FeSeS [Pmn2_1] / DFT (PBE) (remark: doubtful: it includes the strain energy of another functional's geometry) / formation energy from the elements -0.4 eV/atom
zinc blende AlAs, (110)-oriented surface, thickness t = 18.1 Å / DFT (PBEsol) / VBM depth below vacuum 5.4 eV; vs lab value: AlAs (F-43m): ionisation energy 6 eV